Ag1 In31 S32 Sn8 in R3 was studied in HSEsol, where its calculated bandgap equals 1.53 eV.
Ag3 Al1 S6 Sb2 in R-3 was studied in DFT-HSE06, where its calculated bandgap equals 1.98 eV.